Computed values

Task: estimate the r2SCAN+rVV10 on rescaled rev-vdW-DF2 geometries result for inward diffusion of N at the Al-terminated θ-CuAl2(001) surface (the most weakly bound atom of an adsorbed layer of 5.5 N atoms/nm² (4 per cell), with the others left on the surface, from its most stable site on the surface to that up to 2.15 Å deep) (remark: not checked against measurements; the saddle leads to a state with a displaced host atom).
Answer: overall barrier (without zero-point energy) 1.91 eV